Computed values

Q: What does DFT (r2SCAN) give for Fe2Ge in P-3m1?
A: The volume per atom is 12.6 Å³ per atom.

Task: estimate the DFT (r2SCAN) result for the (112) surface of Ir3Si in I4/mcm.
Answer: vacuum work function 5.10 eV

Q: What does DFT (r2SCAN) give for Au12C25V36 in Cm?
A: The magnetization M is 0.00 μ_B/atom.

Task: estimate the DFT (r2SCAN) result for Al2CuF8H7N2 in P1.
Answer: rigidity modulus 23 GPa and tensile modulus 57 GPa

Q: What does DFT (r2SCAN) give for Ni16Ti5 in P-6m2 (no spin)?
A: The volume per atom is 11.5 Å³ per atom.

Q: What does DFT (r2SCAN) give for COZr2 in R-3m?
A: The volume per atom is 12.6 Å³ per atom.

Q: What does r2SCAN+U+rVV10 give for CoTa2F12·2H2O in P-1?
A: The crystallographic density Dx is 4.42 g/cm^3 and the formation energy with respect to competing phases is 11 meV/atom.

Task: estimate the DFT (r2SCAN) result for B4Sn2Zr3 in P-3m1.
Answer: formation energy -0.76 eV/atom

Q: What does DFT (r2SCAN) give for Nb2AsSe2 in P63/mmc?
A: The volume per atom is 20.5 Å³ per atom.

Q: What does DFT (r2SCAN) give for the (10-1) facet of AsGaTa in C2/m?
A: The surface formation energy is 1.07 J/m².

Task: estimate the DFT (r2SCAN) result for Hf3HgB4Bi in P3m1.
Answer: crystallographic density Dx 12.45 g/cm^3, formation energy with respect to competing phases 83 meV/atom, energy of cohesion 5.86 eV/atom and DOS(EF) 0.43 per eV per atom

Task: estimate the DFT (r2SCAN) result for GeHf2PtScSi in Cmcm.
Answer: volume per atom 18.5 Å³ per atom

Task: estimate the hybrid DFT (HSE06) result for AlGaO3 in R3c.
Answer: volume per atom 9.0 Å³ per atom

Q: What does DFT (r2SCAN) give for the (10-11) facet of Hf6NiTe8 in R-3 (no spin)?
A: The vacuum work function is 4.20 eV.

Task: estimate the r2SCAN+U result for CaNi2O5 in Pmmn.
Answer: bulk modulus 100 GPa

Q: What does r2SCAN+rVV10 give for BeZnAsI in Pna21?
A: The magnetization M is 0.00 μ_B/atom.

Task: estimate the r2SCAN+rVV10 result for Cs3AsSe3 in P213.
Answer: crystallographic density Dx 4.11 g/cm^3, formation energy with respect to competing phases 19 meV/atom and energy of cohesion 3.03 eV/atom

Q: What does r2SCAN+rVV10 give for the (210) facet of BaCuSi in P213?
A: The surface formation energy is 0.90 J/m².

Q: What does DFT-PBEsol give for B4TiV2 in Immm?
A: The volume per atom is 8.6 Å³ per atom.

Q: What does r2SCAN+rVV10 give for HfLu2S6Sr in C2/m?
A: The calculated direct gap Eg^dir is 2.70 eV.

Task: estimate the r2SCAN+rVV10 result for AsCuSe in Pbcn.
Answer: energy to create one selenium vacancy on a crystal facet 1.31 eV

Q: What does HSEsol give for Al14As27Ga13Ge2 in R3?
A: The formation energy is -0.49 eV/atom.

Q: What does DFT (r2SCAN) give for MnIr4 in P21/c?
A: The bulk modulus is 298 GPa.

Task: estimate the DFT (r2SCAN) result for CaCuNaSi in Pmn21.
Answer: formation energy -0.15 eV/atom

Q: What does r2SCAN+rVV10 give for Al2LiNO2 in Cmc21?
A: The rigidity modulus is 77 GPa and the tensile modulus is 193 GPa.

Q: What does HSE06+D3 give for Cl6Cu2Hf in R-3?
A: The calculated direct gap Eg^dir is 3.71 eV, the calculated band-gap energy (incl. SOC) is 3.48 eV, the crystallographic density Dx is 4.27 g/cm^3 and the formation energy with respect to competing phases is 3 meV/atom.

Task: estimate the DFT (r2SCAN) result for H at an interstitial site in C5Sc3Ti3 in Cm.
Answer: interstitial hydrogen binding energy 1.30 eV, partial atomic volume of a single added H atom -1.4 Å³ and change in total magnetic moment of the cell on adding one H atom -0.99 μ_B

Q: What does rev-vdW-DF2 give for Al2MgTe4 in R-3m?
A: The formation energy is -0.54 eV/atom.

Q: What does DFT (r2SCAN) give for AlBr8Pa in P1?
A: The formation energy is -1.47 eV/atom.

Q: What does DFT (r2SCAN) give for Bi5Nb2O12 in C2/m?
A: The calculated bandgap is 0.85 eV.

Task: estimate the r2SCAN+rVV10 result for Ca3Cd2O5 in Immm.
Answer: formation energy -2.50 eV/atom

Task: estimate the hybrid DFT (HSE06) result for RbPb2I4Br in I4/mcm.
Answer: calculated direct gap Eg^dir 3.15 eV and calculated band-gap energy (incl. SOC) 2.47 eV